First-principles data

| Compound | Space group | Functional | Remark | Result |
|---|---|---|---|---|
| tetragonal Ca2IrC | P4/mmm | r2SCAN | - | nearest neighbours (Ir–C) 1.91 Å; nearest neighbours (Ca–C) 2.56 Å |
| Mg4Ga5 | C2/m | r2SCAN | - | interband ε2 (3 eV) 13; interband ε2 (5 eV) 2.4 |
| trigonal KAgMnBr6 | P312 | r2SCAN+U+rVV10 | - | distance to the next valence band of its spin 0.00 eV |
| orthorhombic Na2LiCdBr5 | Cmc21 | HSE06 | - | computed least direct gap 4.27 eV; computed band gap with spin-orbit coupling 4.05 eV |
| tetragonal NiAuZn2 | P4/mmm | r2SCAN | - | bulk modulus 151 GPa |
| orthorhombic BaMg4Ga | Pmma | r2SCAN | metallic, and in good metals electrons carry most of the heat | bulk over shear modulus 1.50; longitudinal sound speed 4.28 km/s; transverse sound speed 2.54 km/s; mean sound speed 2.81 km/s; Debye temperature 278 K; minimum lattice thermal conductivity 0.57 W/(m K) |
| Sn4SbTe3 | I4/mmm | r2SCAN+rVV10 | - | width of hyperbolic range 0.00 eV; mean interband ε2 from 800 to 2500 nm 49 |
| Fe2RhPd | P4/mmm | r2SCAN | - | elastic constant (C11) 256 GPa; elastic constant (C12) 138 GPa; elastic constant (C13) 174 GPa; elastic constant (C33) 243 GPa; elastic constant (C44) 89.2 GPa; elastic constant (C66) 78.2 GPa |
| cubic NbCrMnGa | F-43m | HSE06 | - | computed band gap 0.57 eV |
| orthorhombic TiV5Mo6 | Immm | r2SCAN | - | plasma frequency 6.78 eV; rms Fermi velocity 5.38 ×10⁵ m/s; resistivity times mean free path 6.48 ×10⁻¹⁶ Ω m²; lowest plasma frequency 6.22 eV; highest plasma frequency 7.49 eV; resistivity times mean free path along best axis 5.46 ×10⁻¹⁶ Ω m² |
| monoclinic Cs5FeO4 | P21/c | r2SCAN+U+rVV10 | - | elastic constant (C44) 5.1 GPa; elastic constant (C55) 9.6 GPa; elastic constant (C66) 13.1 GPa; elastic constant (C15) 1.9 GPa; elastic constant (C25) 1.1 GPa; elastic constant (C35) -3.2 GPa |
| tetragonal BaSc4Al5 | P4/mmm | r2SCAN | - | colour CIELAB (L*) 81; colour CIELAB (a*) 0.00; colour CIELAB (b*) 2; colour CIELAB (C*) 2 |
| monoclinic KAgBeBr4 | P21/m | r2SCAN+rVV10 | - | nearest neighbours (Be–Br) 2.17 Å; nearest neighbours (Ag–Br) 2.71 Å; nearest neighbours (K–Br) 3.23 Å |
| monoclinic Ag2Zn3Al2 | C2/m | r2SCAN | - | permittivity at 633 nm (ε1) -23; permittivity at 633 nm (ε2) 29 |
| monoclinic Th2CCl3 | C2/m | r2SCAN+rVV10 | - | hole mass (along b) 0.81 m_e |
| tetragonal LaIrGe | I41md | r2SCAN | - | interband ε2 (0.5 eV) 40; interband ε2 (0.75 eV) 65; interband ε2 (1 eV) 43; interband ε2 (1.25 eV) 23; interband ε2 (1.5 eV) 16; interband ε2 (2 eV) 23 |